Computed values

compound, symmetry, case, functional, remark, result
bare Cu(111), -, "surface Cu atom (bonded to 9 Cu, and to C of the adsorbate; level with the adsorbate-free surface's top heavy atom) beside the adsorbed product of the step C5H5* → C5H4* + H* (earlier: Cp is adsorbed alone), coverage 1.14 per nm²", r2SCAN ΔSCF on r2SCAN+rVV10 geometries, "its lab check passed, but had no case like this; the product may have lower forms", Cu 2p3/2 core-level binding energy relative to EF (calibrated against one experimental peak) 932.81 eV; ΔEB(Cu 2p3/2) relative to the substrate line 0.00 eV; initial-state contribution to the Cu 2p3/2 core-level shift relative to the substrate peak -0.02 eV; screening component of the substrate-referenced copper 2p3/2 binding-energy shift 0.02 eV
Pca2_1 Hf₀.₅Zr₀.₅O₂ (101) slab in vacuum (8 cation layers), -, "2 H₂O adsorbed per side and 1 H⁺ moved to the negative side from the positive side for every 37 Å², alternately stacked Hf and Zr planes, polar direction parallel to c", r2SCAN on r2SCAN+rVV10 geometries, not checked against measurements; the bare film is only metastable, H₂O adsorption energy per cell relative to the bare film (negative = favorable) -7.943 eV
unsupported 10-cation-layer (110) film of zinc-blende ZnO (space group F-43m), -, "indexing cell 4.5 × 4.5 × 4.5 Å, surface cell 2×2, H₂O coverage per face: 6 per 58 Å²", r2SCAN+rVV10, not checked against measurements, "effective coordination number (ECoN) of cation layer 1, counted from the surface (average of the two surfaces) 4.8; effective coordination number (ECoN) of cation layer 2, counted from the surface (average of the two surfaces) 4.0; effective coordination number (ECoN) of cation layer 3, counted from the surface (average of the two surfaces) 4.0; effective coordination number (ECoN) of cation layer 4, counted from the surface (average of the two surfaces) 4.0; effective coordination number (ECoN) of cation layer 5, counted from the surface (average of the two surfaces) 4.0"
a-HfO₂ (6.7 F/nm²), -, "Al atom (bonded to 3 C, and to O of the surface) of intact adsorbed AlEt3, areal coverage of 0.84 per square nanometer", r2SCAN on r2SCAN+rVV10 geometries, "one small patch, and a learned potential made the glass; the surface is metastable, as it has a lower form", "Bader charge on Al in the ground state 2.29 e; Bader charge of Al with the core hole (hole charge included) 2.32 e; screening electrons gained by the adsorbate with the core hole (Bader count, which overstates charge transfer) 0.22"
4H-CSi, "P6₃mc, #186", "H–O defect pair (Hᵢ–Oᵢ), total magnetization (μB): 1 for q = 0, 0 for q = -1, metastable minimum for q = 0", DD-r2SCAN + one-dimensional multiphonon theory with HSE06 coupling, "one charge is never the lowest (negative U); other routes probably dominate; such values missed their lab check badly, and real capture can be far faster", "direct non-radiative multiphonon capture cross-section for electrons at 300 K, defect initially in charge state 0 4.2e-22 cm²"
BAs (F-43m) with O on 6.25% of the As sites (2.3×10²¹ cm⁻³), -, "periodic array of neutral dopants, at the undoped r2SCAN lattice, site symmetry mm2, no spin-orbit coupling", TASK on r2SCAN geometries, not checked against measurements; the valence band edge is ill-defined, "computed mean energy of the second-lowest majority-spin impurity band in the gap above the valence band edge 0.71 eV; computed lowest energy of the second-lowest majority-spin impurity band in the forbidden gap, measured from the valence-band maximum 0.44 eV; computed top of the second-lowest in-gap impurity band (majority spin) vs. VBM 1.10 eV; filling of the second-lowest spin-majority impurity band within the gap 0.0 %; O site projection of the second-lowest spin-majority in-gap defect band 4 %; weight of the second-lowest majority-spin in-gap impurity band on the atoms neighboring O 51 %"
amorphous In-Zn oxide (In:Zn = 2:1), -, "In atom (bonded to 6 O at 2.16 to 2.33 Å), defect-free, quenched sample 4", LAK on r2SCAN geometries, "such values missed their lab check, which had only other elements; a learned potential made the glass", C_Q (e²qQ/h) of ¹¹⁵In -70 MHz
"SiO₂(101) (α-cristobalite, 4.9 single silanols/nm²)", -, "band of the symmetric C-H stretch of CH2 bonded to two C (2 modes per cell) at the reacting site after the step O-H* + SiMe3(NC4H8) → O-SiMe2(NC4H8)* + CH4, slab model with a cell area of 1.6 nm²", DFT (PBEsol), the product may have lower forms, mean bond distance of the stretching bonds 1.102 Å
amorphous indium gallium oxide with an atomic In:Ga ratio of 1:2, -, "O atom (of a hydroxyl; neighbours Ga at 1.96 Å (which has 4 O), Ga at 2.23 Å (5 O), In at 2.38 Å (6 O); H at 0.970 Å; 0.97 Å from the defect) at an O vacancy holding two H (charge +2; as one H on metal and a hydroxyl; the missing O was bonded to 3 Ga; nearest metals Ga at 1.8 Å, Ga at 2.3 Å, Ga at 2.7 Å, Ga at 3.0 Å and Ga at 3.0 Å)", HSE06 on r2SCAN geometries, "such values missed their lab check; a learned potential made the glass; the sign means little, as η is near 1", oxygen-17 quadrupolar coupling C_Q -6.31 MHz; asymmetry parameter η of the electric field gradient tensor 0.91
a regular Si-N bond near the interface of Si3N4 on the polar faces of Al0.25Ga0.75N, -, "1.1 Å into the amorphous Si3N4 from interface 2, the N face, (000-1), of Al0.25Ga0.75N against Si3N4, total charge 0, reaction: Si-N + H2O → Si-OH + H-N", hybrid DFT (HSE06), one path at one site in one model; the bonds that change differ from those named; an end point may not be fully relaxed; may include a change elsewhere in the stack; not checked against measurements, initial-state energy relative to the isolated neutral site and gas-phase H₂O 0.10 eV
one As atom replacing one Al atom 5.7 Å under the Al-terminated (100) face of NiAl, -, -, RPBE on rescaled rev-vdW-DF2 geometries, "the same calculation in rev-vdW-DF2 missed its lab check on pure metals; the clean slab may be magnetic; run without spin, though it may be magnetic", "E_subst for As replacing Al, with μ(As) = E(AsH₃, gas) − (3/2)E(H₂, gas) and μ(Al) = E(solid Al) per atom 1.37 eV"
pristine titanium (0001) substrate, -, "surface Ti atom (bonded to H and 9 Ti; level with the adsorbate-free surface's top heavy atom; one of 2 alike) beside reacted EtSH (split into C2H5S (on Ti) and H (on Ti)), areal coverage of 0.84 per square nanometer", RPBE ΔSCF on r2SCAN+rVV10 geometries, "its lab check passed, but had no case like this; other products may be lower", Ti 2p3/2 core-level binding energy relative to EF (calibrated against one experimental peak) 453.66 eV; ΔEB(Ti 2p3/2) relative to the substrate line -0.07 eV